## CaLa2Ag6 (space group P6/mmm), (10-10) surface, 7.1 Å film
DFT-r2SCAN results
mean NN distance: 2.910 Å
separation of the film's two opposite outermost atomic planes: 4.891 Å
shortest interatomic distance: 2.765 Å

## TaRuSi (space group P21/m, No. 11), (010) surface plane, 3.7 Å film
DFT-r2SCAN results
mean NN distance: 2.445 Å
separation of the film's two opposite outermost atomic planes: 3.427 Å
shortest interatomic distance: 2.411 Å

## SrMg2PtSi (space group I4mm, No. 107), (100) surface plane, 8.8 Å film
DFT-r2SCAN results
mean NN distance: 2.642 Å
separation of the film's two opposite outermost atomic planes: 6.666 Å
shortest interatomic distance: 2.312 Å

## La2Cu2O5 (space group Pbam, No. 55), (100) surface plane, 5.4 Å film
DFT-r2SCAN results
mean NN distance: 2.018 Å
separation of the film's two opposite outermost atomic planes: 5.973 Å
shortest interatomic distance: 1.897 Å

## ZrSnS2Se2 (space group Pmn21, No. 31), sheet, 2 layers
rVV10 results
mean NN distance: 2.588 Å
thickness between the outermost atoms: 9.294 Å
average spacing between neighboring layers: 6.038 Å

## potassium hexafluoroarsenate (KAsF6) (space group R-3m, No. 166), (11-20) surface plane, 11.2 Å film
DFT-HSE06 results
mean NN distance: 1.877 Å
separation of the film's two opposite outermost atomic planes: 10.09 Å
shortest interatomic distance: 1.721 Å

## strontium zirconium selenide (SrZrSe3) (space group Pnma, No. 62), (010) surface plane, 7.9 Å film
DFT-HSE06 results
mean NN distance: 2.627 Å
separation of the film's two opposite outermost atomic planes: 6.873 Å
shortest interatomic distance: 2.496 Å

## TaIr (space group Pmma, No. 51), (001) surface plane, 4.8 Å film
DFT-r2SCAN results
mean NN distance: 2.657 Å
separation of the film's two opposite outermost atomic planes: 2.526 Å
shortest interatomic distance: 2.657 Å

## V2Mo (space group I4/mmm, No. 139), (110) surface plane, 6.4 Å film
DFT-r2SCAN results
mean NN distance: 2.564 Å
separation of the film's two opposite outermost atomic planes: 4.324 Å
shortest interatomic distance: 2.541 Å

## CaCu2GeS4 (space group I-42m, No. 121), (100) surface plane, 14.5 Å film
DFT-HSE06 results
mean NN distance: 2.303 Å
separation of the film's two opposite outermost atomic planes: 14.35 Å
shortest interatomic distance: 2.209 Å

## Sc2CSe (space group R3m, No. 160), (11-20) surface plane, 5.6 Å film
DFT-HSE06 results
mean NN distance: 2.213 Å
separation of the film's two opposite outermost atomic planes: 4.313 Å
shortest interatomic distance: 2.016 Å

## Y2Mo2Ge2C, (100) film, about 9 Å thick (on the ordered crystal's own axes), with Cr for the outermost Mo
DFT-PBEsol results
mean NN distance: 2.263 Å
thickness between the outermost atoms: 7.874 Å
separation between a replacement atom and the closest atom in the rest of the thin film: 1.837 Å

## Mo2CSi (space group P-6m2, No. 187), (11-20) surface plane, 4.4 Å film
DFT-r2SCAN results
mean NN distance: 2.170 Å
separation of the film's two opposite outermost atomic planes: 2.940 Å
shortest interatomic distance: 2.003 Å

## manganese(II) bromide (MnBr2) (space group P63mc, No. 186), sheet, 2 layers
rev-vdW-DF2 results
mean NN distance: 2.683 Å
thickness between the outermost atoms: 9.306 Å
average spacing between neighboring layers: 6.268 Å

## MgTiN2 (space group R-3m), (10-10) surface, 4.3 Å film
DFT-r2SCAN results
mean NN distance: 1.927 Å
separation of the film's two opposite outermost atomic planes: 4.077 Å
shortest interatomic distance: 1.753 Å

## MnPd10 (space group C2/m, No. 12), (001) surface plane, 11.8 Å film
DFT-r2SCAN results
mean NN distance: 2.696 Å
separation of the film's two opposite outermost atomic planes: 11.07 Å
shortest interatomic distance: 2.613 Å

## magnesium tin nitride (MgSnN2) (space group I-42d, No. 122), (110) surface plane, 5.1 Å film
DFT-HSE06 results
mean NN distance: 1.992 Å
separation of the film's two opposite outermost atomic planes: 3.495 Å
shortest interatomic distance: 1.938 Å

## LaZnAl (space group C2/m, No. 12), (110) surface plane, 7.9 Å film
DFT-r2SCAN results
mean NN distance: 2.714 Å
separation of the film's two opposite outermost atomic planes: 6.453 Å
shortest interatomic distance: 2.490 Å

## Ca3NiAl3Si2 (space group P-62m), (10-10) surface, 5.9 Å film
DFT-r2SCAN results
mean NN distance: 2.737 Å
separation of the film's two opposite outermost atomic planes: 5.145 Å
shortest interatomic distance: 2.638 Å

## Sc4PtNi3 (space group R-3m, No. 166), (11-20) surface plane, 4.5 Å film
DFT-r2SCAN results
mean NN distance: 2.502 Å
separation of the film's two opposite outermost atomic planes: 2.386 Å
shortest interatomic distance: 2.479 Å

## GaAl2BP4 (space group P3m1, No. 156), (11-20) surface plane, 5.5 Å film
DFT-HSE06 results
mean NN distance: 2.176 Å
separation of the film's two opposite outermost atomic planes: 4.278 Å
shortest interatomic distance: 1.892 Å

## Ta3TiC4 (space group R-3m), (11-20) surface, 7.8 Å film
DFT-r2SCAN results
mean NN distance: 2.121 Å
separation of the film's two opposite outermost atomic planes: 6.314 Å
shortest interatomic distance: 2.053 Å

## Ba8AuIn2 (space group C2/m, No. 12), (001) surface plane, 15.1 Å film
DFT-r2SCAN results
mean NN distance: 3.471 Å
separation of the film's two opposite outermost atomic planes: 16.01 Å
shortest interatomic distance: 3.312 Å

## GaAl4N5 (space group I-4), (100) surface, 10.4 Å film
DFT-HSE06 results
mean NN distance: 1.862 Å
separation of the film's two opposite outermost atomic planes: 9.882 Å
shortest interatomic distance: 1.811 Å